Task: estimate the HSE result for Si2GeSn(11-20) surface in #160 (4.1 Å film, hydrogen-capped).
Answer: calculated band gap 2.7 eV

Q: What does PBE0@PBE give for matlockite-type SrFBr(1 0 0) surface in #129 (10.4 Å film)?
A: The calculated band gap is 6.0 eV.

Q: What does r2SCAN+rVV10 give for a 2D sheet of ZrSnS4 in #10 (1 layer)?
A: The calculated band gap is 0.6 eV.

Task: estimate the HSE06@PBE result for In2AlGaS6 in #146.
Answer: calculated band gap 1.9 eV

In the lab, bulk SiO2 (amorphous, fused silica) shows a band gap of 9.0 eV (298 K).
Q: What does HSE06@PBE give for alpha-cristobalite silica(0 0 1) surface in #92 (7.1 Å film)?
A: The calculated band gap is 5.4 eV.

Q: What does HSE give for a 2D sheet of BiScInSbTe6?
A: The calculated band gap is 0.6 eV.

Task: estimate the HSE result for a sheet of HfZr3Se4Te4.
Answer: calculated band gap 0.2 eV

Q: What does GGA-PBE give for HfZrO4 in I-4m2?
A: The calculated band gap is 4.1 eV.